DFT results

compound  space group  case  method  remark  result
Ag at the fcc Cu Σ7(111) twist grain boundary  -  segregation site: most open Cu, boundary area per solute atom = 1.16 nm²  r²SCAN  this method missed its lab check  segregation energy ΔE_seg from a bulk Cu substitutional site (negative if bound) -0.18 eV
elementary step SiHF₃* → SiHF₂* + F* on the Si-terminated (011) surface of IrSi (axes b < a < c)  -  -  harmonic transition-state theory on optB88-vdW//rev-vdW-DF2  the same calculation in rev-vdW-DF2 missed its lab check on barriers; the path may rise further; only an estimate, as no saddle converged; further bonds break past the saddle  200 °C forward rate constant, log10(k/s⁻¹) 10.3; 300 °C forward rate constant, log10(k/s⁻¹) 10.6; 400 °C forward rate constant, log10(k/s⁻¹) 10.7; log₁₀(k_−1/s⁻¹), reverse step, per site with θ = 1 for each reacting adsorbate, T = 300 °C 0.5; log10 of the reactive sticking probability at 300 °C -2.1
polar orthorhombic (Pca21) Hf₀.₅Zr₀.₅O₂ with Te on 3.12% of the cation sites  -  fully relaxed Zr₁₆Hf₁₅TeO₆₄ supercell, one special quasi-random structure  HSE06  not checked against measurements  BH 209 GPa; Hill average of the shear modulus, μH 111 GPa
NF3 adsorbed on a free monolayer of MoS2  -  coverage 0.72 per nm², intact  HSE06-D3//r2SCAN+rVV10  not checked against measurements  adsorption energy (negative if bound) -0.16 eV
clean (110) surface of RuAl  -  F atom (in F3Si; bonded to Si; one of 2 alike) of reacted SiF4 (split into F3Si (on Ru) and F (on Al and Ru)), adsorbed at an areal density of 1.00/nm²  RPBE ΔSCF on r2SCAN+rVV10 geometries  not checked against measurements; other products may be lower  ΔEB(F 1s) relative to Si-bonded F in SiF₄ gas with the surface's pre-adsorption work function added -4.59 eV
aqueous cleavage of the Si-O bond of Si(OSi(OH)3)2(OH)-OSi(OH)3 (a cluster model of SiO2) by HF  -  3 additional explicit H₂O, etchant at 1 mol L⁻¹, associative reaction path  ωB97M-V/C-PCM//B3LYP-D4  this method missed its lab check  Gibbs free energy of association of the separated reactants into the reactant complex at 25 °C 17.2 kJ mol⁻¹; ΔG‡(TS1) vs. separated reactants (Si–F formation + H transfer, 25 °C) 67.3 kJ mol⁻¹; ΔGIM relative to the sum of the isolated reactants (adduct intermediate, T = 25 °C) 62.4 kJ mol⁻¹; product-complex free energy at 25 °C, referenced to the free reactants 10.9 kJ mol⁻¹
TiN  Fm-3m  Al on N's site, rich limits set by the pure elements or spontaneous vacancies, ignoring other compounds  optB86b-vdW on r2SCAN geometries  not checked against measurements  heat of solution of bulk aluminum at the Ti-rich limit 5.81 eV; heat of solution of bulk aluminum at the N-rich limit 8.32 eV
gadolinium replacing hafnium paired with a vacancy of oxygen at the 180-degree domain wall on (010) in polar orthorhombic (Pca21) Hf₀.₅Zr₀.₅O₂  -  with the tetragonal pattern reversed and the polar layers in register, which is locally Pbca, cations ordered in planes that alternate along c, charge +1, defect at (0, 0, 0) and (0.25, -0.25, 0.25) of the non-polar parent's cell, 3-fold O site, one defect per 53 Å² of wall  PBEsol on r2SCAN+rVV10 geometries  not checked against measurements; uncorrected for its images' field, which can attract the wall  defect-to-DW binding energy (positive means attraction) 0.046 eV; absolute energy difference between the two domains 0.000 eV